DFT results

| Crystal | Symmetry | Functional | Total magnetic moment per atom [Bohr magnetons per atom] |
|---|---|---|---|
| Li3CoP2O8 | P21/m | r2SCAN meta-GGA | 0.00 |